RPBE//rev-vdW-DF2 run on reaction Ru(CH2CHCH2)2(cod)(g) + 28 O3(g) → Ru(s) + 14 CO2(g) + 11 H2(g) + 28 O2(g), cod: 1,5-cyclooctadiene (remark: this method missed its lab check, putting depositions too far uphill) finished: electronic reaction energy = -96.40 eV, reaction free energy with each gas at 1 bar (200 °C) = -113.72 eV, reaction free energy with each gas at 1 bar (300 °C) = -117.02 eV, reaction free energy with each gas at 1 bar (400 °C) = -120.28 eV
optB88-vdW//rev-vdW-DF2 run on reaction Mo((CH3)3CN)2(N(CH3)2)2(g) → Mo(s) + 2 CH3C(CH2)CH3(g) + 2 CH3NCH2(g) + 2 H2(g) + N2(g) (remark: this method missed its lab check, putting depositions too far uphill) finished: electronic reaction energy = 4.06 eV, reaction free energy with each gas at 1 bar (200 °C) = -0.94 eV, reaction free energy with each gas at 1 bar (300 °C) = -1.83 eV, reaction free energy with each gas at 1 bar (400 °C) = -2.71 eV
optB88-vdW//rev-vdW-DF2 run on the reaction 3 IrCp(CO)2(g) + 5/2 SiH2Cl2(g) → Ir3Si(s) + 3 CpH(g) + 3/2 SiCl2(g) + 6 CO(g) + 2 HCl(g) (remark: this method missed its lab check, putting depositions too far uphill) finished: electronic reaction energy = 5.63 eV, reaction free energy with each gas at 1 bar (200 °C) = 0.55 eV, reaction free energy with each gas at 1 bar (300 °C) = -0.44 eV, reaction free energy with each gas at 1 bar (400 °C) = -1.41 eV
RPBE//rev-vdW-DF2 run on reaction Ir(cod)Cp(g) + 5/11 (CH3)3CNH2(g) → Ir(s) + 1.795 cod(g) + 5/11 HCN(g), cod: 1,5-cyclooctadiene (remark: this method missed its lab check, putting depositions too far uphill) finished: electronic reaction energy = 0.45 eV, reaction free energy with each gas at 1 bar (200 °C) = -0.26 eV, reaction free energy with each gas at 1 bar (300 °C) = -0.41 eV, reaction free energy with each gas at 1 bar (400 °C) = -0.55 eV